Calculated properties

DFT (PBEsol) gives the rutile polymorph of TiO2 ((100) film at +2% biaxial strain, space group Pnn2, the ideal rutile cell's axes) (remark: not checked against measurements; functionals disagree on how polar it is; the cell is polar, so this may be a frozen ferroelectric's response; undoped rutile TiO2 comes out much too soft) a point-charge polarization with formal ionic charges of 24.0 μC cm⁻².
r2SCAN meta-GGA gives Al-doped tetragonal (P42/nmc) ZrO2 with Al on 6.25% of cation sites and compensating vacancies on 1.56% of O sites (lattice-matched to the polar phase's (001) plane under -1% biaxial strain, own minimum-energy orientation, cation disorder from a single Zr30Al2O63 SQS) (remark: not checked against measurements) a shortest cell edge in the pseudocubic setting of 5.004 Å, an intermediate pseudo-cubic cell parameter of 5.100 Å and a pseudocubic long-axis length of 5.223 Å.
a collision-limit estimate on ωB97M-V//PBE0-D3(BJ) gives the gas-phase reaction BMeCl2 → BCl2 + Me (remark: not checked against measurements) an upper-bound log10 k(p→∞) at 200 °C, with k in s⁻¹ of -31.6, an upper-bound log10 k(p→∞) at 300 °C, with k in s⁻¹ of -22.9 and an upper-bound log10 k(p→∞) at 400 °C, with k in s⁻¹ of -16.8.
HSE06 ΔSCF predicts that an O atom (bonded to 1 Ga at 1.91 Å, 2 Zn at 2.02 to 2.27 Å and 1 In at 2.25 Å; 2.4 Å from the defect's centre; 5.1 Å into the amorphous InGaZnO4 from the interface) at an O vacancy (charge 0; 6.4 Å into the amorphous InGaZnO4 from the interface) in a stack of non-crystalline Al2O3 layer over a non-crystalline InGaZnO4 underlayer (remark: atoms' shifts narrowly missed their lab check; one small model of the interface) has a ΔEB(O 1s) relative to the same atom in the defect-free system of 0.67 eV.